Computed values

Fe₃Pd₄Ni (space group I4/mmm, no. 139)
functional: EAM (force field)
elastic constant C44: 84.11 GPa
Poisson's ratio (Hill average): 0.363
longitudinal speed of sound in a polycrystal: 4.871 km/s
transverse speed of sound in a polycrystal: 2.260 km/s
elastic Debye temperature: 319.8 K

Ba₄GeP (space group P4/mmm, no. 123)
functional: HSE
volume: 40 Å³ per atom